DFT results

We ran hybrid DFT (HSE06) on Ag on Ti's site in anatase TiO2 (I41/amd) and found that its Ag–O nearest-neighbour bond length for charge -2 is 2.06 angstrom, its off-centre displacement of the Ag atom at charge -2 is 0.05 angstrom, its Ag–O nearest-neighbour bond length for charge -3 is 2.17 angstrom and its off-centre displacement of the Ag atom at charge -3 is 0.01 angstrom.
When Ag replacing Y (Ag$_\text{Y}$) in cubic Y$_{2}$O$_{3}$ (#206) (8a site, CN = 6 (O), d$_{avg}$ = 2.28 Å) is calculated with hybrid DFT (HSE06), the Ag–O nearest-neighbour bond length for charge +2 is 2.04 angstrom, the off-centre displacement of the Ag atom at charge +2 is 0.00 angstrom, the Ag–O nearest-neighbour bond length for charge +1 is 2.08 angstrom, the off-centre displacement of the Ag atom at charge +1 is 0.00 angstrom, the Ag–O nearest-neighbour bond length for charge 0 is 2.27 angstrom and the off-centre displacement of the Ag atom at charge 0 is 0.00 angstrom.
When Ag on Hf's site in monoclinic HfO2 (P21/c) is calculated with hybrid DFT (HSE06), the Ag–O nearest-neighbour bond length for charge +1 is 1.94 angstrom, the off-centre displacement of the Ag atom at charge +1 is 0.28 angstrom, the Ag–O nearest-neighbour bond length for charge 0 is 1.95 angstrom, the off-centre displacement of the Ag atom at charge 0 is 0.27 angstrom, the Ag–O nearest-neighbour bond length for charge -1 is 1.94 angstrom and the off-centre displacement of the Ag atom at charge -1 is 0.71 angstrom.
When Ag replacing Mg (Ag$_\text{Mg}$) in MgO (#225) is calculated with DD-RSH-CAM (remark: this charge state isn't settled), the Ag–O nearest-neighbour bond length for charge 0 is 2.16 angstrom, the off-centre displacement of the Ag atom at charge 0 is 0.00 angstrom, the Ag–O nearest-neighbour bond length for charge -1 is 2.30 angstrom and the off-centre displacement of the Ag atom at charge -1 is 0.00 angstrom.